Relaxed structures from a DFT study of P on N's site at the perfect basal screw dislocation in GaN (P63mc)

They can include metastable forms and reference structures, such as a clean host or a free molecule. Learned potentials proposed many of the starting structures, and made any amorphous part.

The defect in the dipole's cell (Ga288N287P, charge +1, net moment 1 μB), relaxed in r2SCAN:
576
Lattice="16.6421 -15.5336 1.5917 16.5744 15.5336 -1.592 0 0 12.7345" pbc="T T T"
N 23.266 7.487 -0.729
Ga 10.368 8.075 -0.611
N 12.208 7.448 -0.464
Ga 21.425 8.109 -0.54
N 21.431 10.055 -0.505
Ga 12.206 10.67 -0.468
N 21.428 4.91 -0.448
Ga 12.224 5.496 -0.412
N 17.742 7.455 -0.417
Ga 15.901 8.089 -0.398
N 15.899 10.039 -0.394
Ga 17.737 10.68 -0.397
N 15.913 4.862 -0.317
Ga 17.747 5.507 -0.336
N 17.729 12.63 -0.318
Ga 15.891 13.264 -0.285
N 12.209 2.264 -0.184
N 17.737 2.269 -0.152
Ga 15.899 2.913 -0.151
Ga 23.088 0.487 0.033
N 15.926 -0.32 0.135
N 21.368 -0.334 0.133
Ga 17.751 0.322 0.109
Ga 12.239 0.319 0.18
N 3.859 2.272 0.214
Ga 29.746 2.918 0.195
N 17.755 -2.912 0.326
Ga 15.918 -2.27 0.298
N 26.034 2.303 0.3
N 12.243 -2.909 0.386
Ga 21.445 -2.279 0.42
N 10.429 -0.318 0.376
Ga 10.41 -2.261 0.527
N 10.404 -5.476 0.638
Ga 7.611 2.9 0.567
N 7.614 4.851 0.622
Ga 26.084 5.561 0.581
Ga 23.3 -4.865 0.684
N 23.289 -2.885 0.684
Ga 24.286 3.078 0.762
Ga 6.697 -4.838 0.924
N 24.243 4.971 0.879
Ga 24.204 8.106 0.853
N 27.008 -5.503 0.967
N 6.687 -2.886 0.958
Ga 9.445 5.483 0.974
N 9.429 7.439 0.967
Ga 27 -2.258 1.106
N 20.506 7.465 1.073
Ga 13.138 8.083 1.133
N 13.135 10.035 1.126
Ga 20.502 10.685 1.106
N 28.833 -2.91 1.23
Ga 4.85 -2.268 1.173
N 9.394 2.25 1.246
N 13.154 4.857 1.201
Ga 20.511 5.521 1.16
N 14.978 7.45 1.193
Ga 18.664 8.096 1.168
N 18.663 10.044 1.184
Ga 14.975 10.673 1.2
N 26.985 -0.306 1.274
Ga 6.642 0.35 1.319
N 20.511 2.248 1.337
N 18.683 4.861 1.257
Ga 14.988 5.5 1.261
N 14.966 12.624 1.291
Ga 18.654 13.266 1.282
N 4.835 -0.319 1.395
Ga 28.836 0.322 1.432
Ga 13.141 2.91 1.397
Ga 18.669 2.908 1.414
N 32.528 -0.32 1.471
Ga 1.144 0.325 1.489
N 14.976 2.268 1.454
N 14.999 -13.265 1.73
N 18.693 -0.328 1.729
Ga 14.998 0.321 1.708
Ga 20.526 0.301 1.742
Ga 18.679 -12.618 1.758
N 13.175 -0.32 1.786
N 28.807 2.271 1.778
Ga 4.794 2.921 1.846
N 18.695 -10.667 1.917
Ga 15.015 -10.031 1.921
N 15.004 -2.91 1.907
Ga 18.671 -2.281 1.909
Ga 26.999 2.966 1.921
N 13.178 -10.669 1.978
Ga 20.532 -10.031 2.007
N 15.005 -8.081 1.993
Ga 18.684 -7.456 2.015
N 18.681 -5.507 2.005
Ga 15.004 -4.858 1.993
N 20.502 -2.948 1.996
Ga 13.166 -2.268 1.952
Ga 9.443 0.321 1.959
N 6.59 2.242 2.03
N 20.528 -8.08 2.105
Ga 13.169 -7.437 2.054
N 13.167 -5.491 2.069
Ga 20.518 -4.898 2.072
N 26.995 4.894 2.143
N 9.477 -8.04 2.21
Ga 9.471 -4.844 2.247
N 9.46 -2.897 2.159
P 23.964 0.757 2.174
Ga 6.663 5.48 2.204
Ga 24.234 -7.461 2.321
N 24.233 -5.49 2.309
Ga 24.232 -2.363 2.322
N 7.632 -5.478 2.493
Ga 7.637 -2.251 2.541
N 23.388 2.415 2.482
Ga 23.296 5.505 2.529
N 23.275 7.454 2.468
Ga 26.086 -4.887 2.553
N 10.392 4.849 2.605
Ga 10.372 8.061 2.573
Ga 21.437 8.099 2.648
N 26.068 -2.926 2.664
N 21.464 4.854 2.738
N 12.213 7.442 2.718
N 21.435 10.048 2.679
Ga 12.214 10.664 2.715
N 3.917 -2.899 2.765
Ga 29.772 -2.271 2.845
N 7.686 -0.309 2.759
Ga 10.38 2.904 2.836
Ga 12.226 5.492 2.77
Ga 17.751 5.501 2.843
N 17.743 7.45 2.764
Ga 15.902 8.086 2.784
N 15.9 10.037 2.788
Ga 17.739 10.677 2.787
Ga 26.173 0.465 2.932
Ga 21.457 2.907 2.858
N 15.916 4.86 2.864
N 17.731 12.627 2.865
Ga 15.893 13.262 2.897
N 29.768 -0.319 3.012
Ga 3.898 0.337 3.035
N 12.208 2.263 2.998
N 17.741 2.264 3.025
Ga 15.904 2.911 3.028
N 2.073 -0.318 3.055
Ga 31.603 0.321 3.079
N 17.754 -13.263 3.327
Ga 15.925 -12.622 3.336
N 15.929 -0.322 3.316
Ga 17.755 0.318 3.293
N 21.36 -0.461 3.45
Ga 12.239 0.318 3.362
N 3.859 2.272 3.397
Ga 29.747 2.917 3.383
N 15.933 -10.673 3.5
Ga 17.77 -10.036 3.515
N 17.762 -2.914 3.516
Ga 15.921 -2.272 3.484
N 21.462 -10.661 3.601
Ga 12.263 -10.015 3.594
N 17.763 -8.088 3.599
Ga 15.926 -7.447 3.586
N 15.925 -5.497 3.588
Ga 17.762 -4.867 3.59
N 12.242 -2.912 3.569
Ga 21.342 -2.405 3.635
N 10.428 -0.32 3.559
N 26.107 2.357 3.586
N 12.243 -8.07 3.654
Ga 21.455 -7.465 3.716
N 21.45 -5.504 3.701
Ga 12.242 -4.856 3.667
Ga 10.409 -2.263 3.711
Ga 7.61 2.899 3.75
Ga 10.404 -7.429 3.801
N 10.403 -5.483 3.828
N 7.614 4.85 3.805
Ga 26.065 5.5 3.794
N 23.299 -8.094 3.892
Ga 23.291 -4.907 3.895
N 23.253 -2.915 3.932
Ga 23.231 -0.372 3.891
Ga 24.206 8.096 4.042
N 27.019 -5.52 4.15
Ga 6.699 -4.84 4.109
N 6.687 -2.888 4.143
Ga 24.28 2.899 4.147
N 24.228 4.849 4.114
Ga 9.447 5.478 4.16
N 9.436 7.433 4.154
N 20.509 7.448 4.249
Ga 27.017 -2.272 4.292
Ga 20.519 5.499 4.335
Ga 13.139 8.079 4.317
Ga 18.668 8.088 4.348
N 13.138 10.029 4.31
Ga 20.503 10.68 4.289
N 28.848 -2.917 4.412
Ga 4.851 -2.269 4.357
N 9.394 2.249 4.429
N 13.154 4.855 4.384
N 18.683 4.86 4.437
Ga 14.988 5.498 4.442
N 14.98 7.448 4.375
N 18.665 10.038 4.367
Ga 14.978 10.669 4.384
N 27.045 -0.317 4.473
Ga 6.642 0.35 4.503
N 20.512 2.243 4.501
N 14.974 12.618 4.475
Ga 18.655 13.264 4.465
N 4.835 -0.32 4.578
Ga 28.873 0.324 4.638
N 14.976 2.267 4.633
Ga 13.14 2.908 4.579
Ga 18.672 2.911 4.585
N 32.531 -0.321 4.652
Ga 1.146 0.324 4.672
N 15 -13.265 4.913
Ga 18.678 -12.619 4.941
N 18.662 -0.329 4.926
Ga 14.997 0.32 4.889
Ga 20.479 0.316 4.948
N 13.174 -0.322 4.968
N 28.843 2.266 4.98
Ga 4.794 2.919 5.03
N 18.693 -10.669 5.102
Ga 15.015 -10.032 5.106
N 15.003 -2.91 5.09
Ga 13.165 -2.27 5.135
Ga 18.66 -2.281 5.114
Ga 9.442 0.32 5.142
N 13.175 -10.669 5.164
Ga 20.53 -10.035 5.192
N 15.006 -8.083 5.178
Ga 18.682 -7.459 5.201
Ga 13.17 -7.438 5.24
N 18.676 -5.511 5.194
Ga 15.003 -4.859 5.178
N 6.59 2.241 5.214
Ga 27.039 2.948 5.167
N 20.526 -8.086 5.292
N 13.167 -5.493 5.254
Ga 20.512 -4.904 5.294
N 20.485 -2.958 5.256
N 9.459 -2.898 5.343
N 9.468 -8.082 5.402
Ga 9.47 -4.846 5.432
N 24.336 -0.505 5.443
N 27.007 4.882 5.361
Ga 6.664 5.475 5.39
Ga 24.239 -7.475 5.511
N 24.246 -5.511 5.5
Ga 24.289 -2.426 5.591
N 7.633 -5.486 5.678
Ga 26.106 -4.911 5.742
Ga 7.636 -2.252 5.725
Ga 23.28 5.495 5.715
N 23.273 7.445 5.651
N 23.233 2.185 5.84
N 10.393 4.846 5.79
Ga 10.373 8.06 5.766
Ga 21.434 8.091 5.828
N 26.117 -2.967 5.851
N 3.918 -2.903 5.948
N 7.685 -0.31 5.942
N 21.446 4.855 5.925
N 12.215 7.441 5.902
N 17.743 7.45 5.946
N 21.435 10.042 5.861
Ga 12.218 10.654 5.903
Ga 29.781 -2.281 6.032
Ga 10.38 2.903 6.019
N 15.912 4.861 6.046
Ga 12.226 5.491 5.954
Ga 17.748 5.501 6.023
Ga 15.902 8.085 5.967
N 15.9 10.035 5.973
Ga 17.739 10.675 5.969
N 17.733 12.625 6.049
Ga 26.087 0.301 6.083
Ga 21.434 2.902 6.061
Ga 15.896 13.259 6.083
N 2.074 -0.32 6.239
N 29.791 -0.331 6.206
Ga 3.899 0.336 6.22
N 12.208 2.262 6.18
N 17.735 2.27 6.201
Ga 15.899 2.913 6.207
Ga 31.617 0.317 6.268
N 17.757 -13.265 6.511
Ga 15.928 -12.623 6.52
N 15.915 -0.321 6.503
Ga 12.236 0.318 6.543
Ga 17.736 0.326 6.48
N 21.456 -0.348 6.579
N 3.86 2.27 6.582
Ga 29.767 2.916 6.576
N 15.934 -10.674 6.684
Ga 17.771 -10.036 6.7
N 17.747 -2.915 6.707
Ga 15.913 -2.271 6.672
N 10.427 -0.32 6.741
N 26.021 2.235 6.714
N 21.462 -10.664 6.785
Ga 12.266 -10.017 6.785
N 12.243 -8.072 6.838
N 17.764 -8.087 6.787
Ga 15.926 -7.447 6.771
N 15.922 -5.499 6.773
Ga 17.757 -4.866 6.777
N 12.24 -2.914 6.752
Ga 21.451 -2.306 6.82
Ga 23.261 0.324 6.759
Ga 21.458 -7.474 6.904
N 21.457 -5.524 6.892
Ga 12.24 -4.86 6.851
Ga 10.408 -2.263 6.893
Ga 7.611 2.898 6.935
Ga 10.401 -7.44 6.981
N 10.401 -5.491 7.009
N 7.615 4.847 6.991
Ga 26.058 5.513 6.979
N 23.302 -8.103 7.08
Ga 23.295 -4.914 7.086
N 23.271 -2.968 7.109
Ga 24.202 8.1 7.221
N 27.022 -5.524 7.349
Ga 6.697 -4.842 7.291
N 6.686 -2.89 7.326
Ga 24.233 2.909 7.304
N 24.226 4.852 7.294
Ga 9.448 5.476 7.346
N 9.436 7.429 7.341
N 20.504 7.454 7.432
Ga 4.85 -2.27 7.54
Ga 27.038 -2.292 7.487
Ga 20.505 5.506 7.515
Ga 13.139 8.078 7.503
Ga 18.663 8.091 7.531
N 13.14 10.028 7.5
Ga 20.502 10.68 7.47
N 28.863 -2.931 7.601
N 27.054 -0.344 7.645
N 9.396 2.248 7.614
N 13.151 4.857 7.569
N 18.669 4.867 7.622
Ga 14.986 5.499 7.625
N 14.979 7.449 7.559
N 18.663 10.04 7.552
Ga 14.978 10.669 7.569
Ga 18.655 13.264 7.65
Ga 6.642 0.349 7.687
N 20.473 2.26 7.695
N 14.974 12.619 7.661
N 4.835 -0.321 7.763
N 32.537 -0.325 7.841
Ga 28.863 0.315 7.812
N 14.971 2.27 7.815
Ga 13.137 2.91 7.762
Ga 18.648 2.919 7.771
Ga 1.15 0.323 7.858
N 15.016 -13.269 8.103
Ga 18.68 -12.62 8.125
N 18.674 -0.326 8.091
Ga 14.986 0.322 8.072
Ga 20.491 0.329 8.1
N 28.82 2.262 8.149
N 13.166 -0.322 8.151
Ga 4.795 2.919 8.214
N 18.695 -10.67 8.285
Ga 15.02 -10.031 8.291
N 14.996 -2.912 8.276
Ga 13.161 -2.269 8.319
Ga 18.676 -2.278 8.285
Ga 9.444 0.321 8.326
Ga 26.997 2.912 8.305
N 13.185 -10.672 8.351
Ga 20.532 -10.036 8.378
N 15.006 -8.082 8.363
Ga 18.689 -7.451 8.384
Ga 13.168 -7.44 8.424
N 13.165 -5.495 8.438
N 18.688 -5.5 8.375
Ga 15.001 -4.86 8.362
N 20.513 -2.917 8.405
N 24.309 -0.34 8.431
N 6.591 2.24 8.399
N 20.527 -8.088 8.481
Ga 20.526 -4.872 8.461
N 9.46 -2.898 8.526
N 26.998 4.856 8.525
N 9.464 -8.076 8.588
Ga 9.47 -4.846 8.613
Ga 6.663 5.477 8.574
Ga 24.241 -7.473 8.698
N 24.247 -5.52 8.686
Ga 24.248 -2.285 8.674
N 23.268 7.456 8.83
N 7.632 -5.484 8.859
Ga 26.084 -4.878 8.923
Ga 7.637 -2.251 8.907
Ga 23.27 5.508 8.888
Ga 10.37 8.074 8.945
N 26.071 -2.923 9.027
N 23.193 2.231 9.01
N 10.393 4.846 8.976
Ga 21.43 8.099 9.009
N 21.434 10.048 9.045
N 3.918 -2.903 9.131
N 7.687 -0.31 9.125
N 21.432 4.877 9.109
Ga 12.225 5.495 9.139
N 12.21 7.446 9.088
N 17.739 7.456 9.13
Ga 12.211 10.663 9.084
Ga 29.783 -2.278 9.218
Ga 26.061 0.315 9.231
Ga 10.381 2.904 9.206
Ga 21.398 2.929 9.244
N 15.906 4.864 9.231
Ga 17.739 5.508 9.207
Ga 15.899 8.089 9.151
N 15.898 10.038 9.159
Ga 17.737 10.678 9.153
N 17.73 12.628 9.234
Ga 15.893 13.262 9.268
N 2.075 -0.32 9.425
N 29.786 -0.328 9.387
Ga 3.899 0.336 9.404
Ga 31.612 0.319 9.45
N 12.21 2.264 9.367
N 17.72 2.27 9.385
Ga 15.889 2.915 9.392
Ga 17.729 0.325 9.646
N 17.762 -13.266 9.697
Ga 15.936 -12.622 9.707
N 15.911 -0.322 9.679
N 21.435 -0.324 9.742
Ga 12.238 0.32 9.73
Ga 29.756 2.916 9.746
Ga 15.917 -2.271 9.85
Ga 23.234 0.36 9.805
N 3.861 2.271 9.767
N 15.94 -10.673 9.869
Ga 17.775 -10.032 9.883
N 12.24 -2.911 9.937
N 17.754 -2.914 9.88
N 10.428 -0.318 9.926
N 26.007 2.255 9.881
N 21.464 -10.665 9.97
Ga 12.258 -10.026 9.962
N 12.238 -8.078 10.02
N 17.767 -8.082 9.968
Ga 15.928 -7.445 9.953
N 15.925 -5.496 9.955
Ga 12.241 -4.856 10.034
Ga 17.762 -4.863 9.956
Ga 21.451 -2.281 9.989
Ga 21.463 -7.456 10.083
N 21.467 -5.502 10.065
Ga 10.408 -2.26 10.077
Ga 7.612 2.899 10.119
Ga 26.059 5.522 10.145
Ga 10.402 -7.431 10.161
N 10.402 -5.485 10.191
Ga 23.303 -4.862 10.245
N 23.287 -2.902 10.243
N 7.616 4.849 10.174
N 23.3 -8.102 10.264
Ga 24.22 2.947 10.441
Ga 24.204 8.113 10.397
N 27.012 -5.505 10.526
Ga 6.697 -4.837 10.473
N 6.686 -2.886 10.509
N 24.225 4.885 10.461
Ga 9.447 5.483 10.526
N 9.431 7.437 10.52
N 20.499 7.47 10.616
Ga 4.85 -2.268 10.723
Ga 27.019 -2.269 10.657
Ga 20.491 5.527 10.696
N 14.978 7.451 10.745
Ga 13.137 8.084 10.686
Ga 18.658 8.098 10.716
N 13.134 10.035 10.682
N 18.661 10.046 10.735
Ga 20.5 10.685 10.654
N 28.848 -2.92 10.781
N 27.032 -0.319 10.817
N 9.395 2.249 10.799
N 13.152 4.858 10.754
N 18.663 4.873 10.804
Ga 14.987 5.501 10.813
Ga 14.974 10.673 10.753
N 14.964 12.624 10.844
Ga 18.654 13.267 10.833
N 4.836 -0.319 10.947
Ga 6.643 0.35 10.87
N 20.452 2.275 10.88
Ga 13.14 2.911 10.949
N 32.531 -0.322 11.026
Ga 1.146 0.324 11.042
Ga 28.849 0.321 10.986
N 14.975 2.27 11.006
Ga 18.631 2.925 10.953
Ga 20.441 0.338 11.25
N 15.008 -13.266 11.281
Ga 18.681 -12.618 11.311
N 13.174 -0.319 11.337
N 18.644 -0.329 11.26
Ga 14.996 0.322 11.259
N 28.821 2.269 11.323
Ga 4.795 2.922 11.397
N 13.183 -10.671 11.529
N 18.697 -10.668 11.469
Ga 15.019 -10.031 11.471
N 15.006 -8.082 11.544
Ga 15.003 -4.858 11.544
N 15.001 -2.909 11.458
Ga 13.164 -2.267 11.502
Ga 18.675 -2.279 11.46
Ga 9.444 0.321 11.511
Ga 27.008 2.938 11.455
Ga 20.533 -10.031 11.558
Ga 13.169 -7.439 11.603
Ga 18.69 -7.449 11.566
N 13.167 -5.493 11.619
N 18.69 -5.498 11.557
Ga 20.527 -4.869 11.633
N 20.515 -2.917 11.572
N 24.291 -0.303 11.562
N 6.591 2.242 11.582
N 20.53 -8.081 11.658
N 9.46 -2.892 11.709
N 27.004 4.88 11.693
N 9.466 -8.065 11.765
Ga 9.471 -4.838 11.795
Ga 24.241 -2.244 11.832
Ga 6.664 5.481 11.755
Ga 24.237 -7.458 11.873
N 24.241 -5.497 11.857
N 7.633 -5.474 12.041
Ga 23.264 5.552 12.049
Ga 26.078 -4.858 12.1
Ga 7.637 -2.25 12.091
N 23.188 2.349 12.117
N 26.059 -2.9 12.206
N 10.392 4.85 12.157
N 3.917 -2.899 12.315
N 7.687 -0.308 12.31
Ga 29.77 -2.273 12.399
Ga 26.036 0.356 12.396
Ga 10.381 2.905 12.388
Ga 21.383 2.975 12.406
N 2.074 -0.318 12.608
N 29.768 -0.322 12.568
Ga 3.899 0.337 12.587
Ga 31.602 0.321 12.633
N 17.756 -13.263 12.88
Ga 15.927 -12.622 12.889
N 15.936 -10.672 13.051
Ga 12.264 -10.018 13.139
Ga 17.772 -10.033 13.065
N 17.765 -8.084 13.149
Ga 15.927 -7.446 13.136
N 15.925 -5.496 13.138
Ga 17.761 -4.864 13.137
N 21.464 -10.66 13.152
N 12.242 -8.07 13.202
N 21.468 -5.504 13.241
Ga 12.244 -4.853 13.216
Ga 21.463 -7.46 13.262
Ga 10.407 -7.419 13.338
N 23.302 -8.095 13.443
